interstitial vanadium inside the layer in free-standing monolayer 2H-WS2
functional: HSE06
remark: the same atoms are lower as another defect; such values missed their lab check
(0/+1) donor level above the valence band: 0.32 eV
(0/+1) donor level below the conduction band: 2.04 eV
Fermi-level position of the +1/0 charge-state transition, with the vacuum level as zero: -5.79 eV
(-1/0) acceptor level above the valence band: 1.30 eV
(-1/0) acceptor level below the conduction band: 1.06 eV
Fermi-level position of the 0/-1 charge-state transition, with the vacuum level as zero: -4.81 eV

amorphous indium-zinc oxide (2:1 In:Zn), O atom (neighbours In at 2.10 Å (which has 6 O), In at 2.10 Å (6 O), Zn at 2.14 Å (5 O), In at 2.18 Å (4 O); 2.84 Å from the defect) at an O vacancy holding one H (charge 0; as H on metal; the missing O was bonded to 2 In and 1 Zn; nearest metals In at 2.0 Å, In at 2.0 Å, Zn at 3.0 Å, Zn at 3.3 Å and In at 3.7 Å)
functional: HSE06 on r2SCAN geometries
remark: not checked against measurements; a learned potential made the glass; it may ionize in a larger cell; this form is never the stable one in HSE06
isotropic ¹⁷O hyperfine constant a_iso: -77.0 MHz
¹⁷O hyperfine coupling Axx (smallest-magnitude principal value): -64.0 MHz
¹⁷O HFC tensor principal value of intermediate magnitude: -64.0 MHz
largest-magnitude ¹⁷O A-tensor principal component: -103 MHz

gas-phase dissociative ionization e⁻ + SeHEt → SeEt + H⁺ + 2 e⁻
functional: CCSD(T)//ωB97X-D3(BJ)
remark: not checked against measurements
Eth (thermochemical, 0 K): 16.81 eV

pentamolybdenum trisilicide in I4/mcm, Si-rich by 0.2 at.%
functional: PBEsol + transition-state theory with r2SCAN vibrations
remark: the same calculation in r2SCAN missed its lab check on diffusion in compounds; a lower path may exist
Ea(Si, ∥ c, 300 °C) for net transport, non-tracer: 3.46 eV
log10 D_Si (cm²/s) at 100 °C, ∥ c, net transport, not tracer: -45.7
log10 D_Si (cm²/s) at 300 °C, ∥ c, net transport, not tracer: -29.4
log10 D_Si (cm²/s) at 400 °C, ∥ c, net transport, not tracer: -24.9